Simulation summary

r²SCAN gives an O atom (bonded to 2 In and 2 Zn; 2.55 Å from the defect) at an O vacancy (charge +2; the missing O was bonded to 3 In and 1 Zn; nearest metals In at 2.2 Å, Zn at 2.3 Å, In at 2.4 Å, In at 2.6 Å and Ga at 3.1 Å) in am-InGaZnO4 (remark: such values missed their lab check; a learned potential made the glass) a quadrupole coupling C_Q of ¹⁷O of 1.95 MHz and a field-gradient asymmetry η of 0.65.
r²SCAN predicts that an O atom (bonded to 2 In and 1 Ga; 2.91 Å from the defect) at an O vacancy holding one H (charge -1; as H on metal; the missing O was bonded to 2 In and 2 Ga; nearest metals In at 1.5 Å, Zn at 1.7 Å, In at 2.3 Å, Ga at 2.8 Å and Ga at 3.7 Å) in amorphous multicomponent oxide with In, Ga and Zn cations in a mole ratio of 4:2:3 (remark: such values missed their lab check; a learned potential made the glass; metals trap two of the electrons, and in HSE06 such forms are almost never as stable as charge +1) has a quadrupole coupling C_Q of ¹⁷O of 4.76 MHz and a field-gradient asymmetry η of 0.32.
r²SCAN predicts that an O atom (bonded to 2 In and 1 Ga; 3.79 Å from the defect) at interstitial H (charge -1; as a hydroxyl; nearest metals Zn at 2.4 Å, Zn at 2.4 Å, Zn at 2.5 Å, Ga at 2.8 Å and In at 3.0 Å) in amorphous multicomponent oxide with In, Ga and Zn cations in a mole ratio of 1:1:2 (remark: such values missed their lab check; a learned potential made the glass; it may ionize in a larger cell; metals trap two of the electrons, and in HSE06 such forms are almost never as stable as charge +1) has a quadrupole coupling C_Q of ¹⁷O of 3.61 MHz and a field-gradient asymmetry η of 0.66.
LAK on r2SCAN geometries predicts that an O atom (bonded to 3 In and 1 Zn at 2.02 to 2.32 Å) in amorphous multicomponent oxide with In, Ga and Zn cations in a mole ratio of 3:1:2 (pristine, quenched model 5) (remark: such values missed their lab check; a learned potential made the glass) has a quadrupole coupling C_Q of ¹⁷O of 1.68 MHz.